Calculated properties

compound  case  method  remark  energy relative to the wurtzite phase [meV per formula unit]
zinc blende Al0.75Sc0.25N with Zn on 4.17% of the cation sites and Zr on 4.17% of the cation sites  stress-free, one quasi-random Al32Sc12Zr2Zn2N48 cell  r2SCAN  not checked against measurements  107.1
sphalerite-type Al0.67Sc0.33N with As on 8.33% of the anion positions  fully relaxed, single Al32Sc16N44As4 SQS  PBEsol  not checked against measurements  98.2
layered hexagonal polymorph of AlN (kept unbuckled) with yttrium on 25% of all metal sites and every other basal plane left dopant-free  variable-cell relaxation to zero stress, Al36Y12N48 supercell  r2SCAN+rVV10  not checked against measurements  201.7
Zn+Ge co-substituted AlN in the zinc blende structure (cation site fractions: Zn 16.7%, Ge 16.7%)  fully relaxed, single Al32Zn8Ge8N48 SQS  PBEsol  not checked against measurements  -2.3
rock salt-type ZnO:Li,Ga (16.7% Li, 16.7% Ga, relative to all cations)  fully relaxed, single Zn32Li8Ga8O48 SQS  r2SCAN  the same calculation in r2SCAN+rVV10 missed its lab check  91.3
planar-constrained hexagonal h-GaN with 25% of the cations replaced by Ca and 25% by Sn  fully relaxed, single Ga24Ca12Sn12N48 SQS  LDA  not checked against measurements  212.9
rock-salt phase of AlN containing 2.08 at.% Si (cation basis) and 2.08 at.% C (anion basis)  fully relaxed, single Al47SiCN47 SQS  PBEsol  the same calculation in r2SCAN+rVV10 missed its lab check  232.3
Na+Ga co-substituted ZnO in the zinc blende structure (cation site fractions: Na 16.7%, Ga 16.7%)  fully relaxed, single Zn32Na8Ga8O48 SQS  r2SCAN+rVV10  not checked against measurements  2.9
Li+P co-substituted GaN in the zinc blende structure (cation site fractions: Li 4.17%, P 4.17%)  fully relaxed, single Ga44Li2P2N48 SQS  PBEsol  not checked against measurements  34.6